| formula | space group | theory | computed smallest direct gap [eV] |
|---|---|---|---|
| Ba$_{2}$O$_{6}$SnTi | Fm-3m, cubic | hybrid DFT (HSE06) | 4.273 |